K2Ni2Si2O7 (P-31m) by r²SCANh => net magnetic moment 0.00 μB per atom
TlLaMo2O8 (I-4) by DFT-r2SCAN => net magnetic moment 0.00 μB per atom
OsAs2Se (P1) by DFT-r2SCAN => net magnetic moment 0.00 μB per atom
InPaN2 (R-3m) by DFT-r2SCAN => net magnetic moment 0.00 μB per atom
Ni6BiSb5 (P-62m) by DFT-r2SCAN => net magnetic moment 0.00 μB per atom
Nd2O3 (neodymium oxide) (P-3m1) by DFT-HSE06 (remark: 4f moments left out) => net magnetic moment 0.00 μB per atom
NiHf31O64 (Cm) by DFT-r2SCAN => net magnetic moment 0.00 μB per atom
TlAgZnSiS4 (I-4) by r²SCAN+rVV10 => net magnetic moment 0.00 μB per atom
Lu15NiScTi7O40 (P1) by DFT-r2SCAN => net magnetic moment 0.00 μB per atom
Pr8O7Br8 (P-4m2) by r²SCAN+rVV10 (remark: 4f moments left out) => net magnetic moment 0.00 μB per atom
Li2PbHgTe4 (I-42m) by r²SCAN+rVV10 => net magnetic moment 0.00 μB per atom
TlDyS2 (R-3m) by r²SCAN+rVV10 (remark: 4f moments left out) => net magnetic moment 0.00 μB per atom
PdSi (P213) by DFT-r2SCAN => net magnetic moment 0.00 μB per atom
Si3O3(PO4)2 (P1) by r²SCAN+rVV10 => net magnetic moment 0.00 μB per atom
BaPdS2 (Cmcm) by r²SCAN+rVV10 => net magnetic moment 0.00 μB per atom
BaRuIrAs2 (I-4m2) by DFT-r2SCAN => net magnetic moment 0.00 μB per atom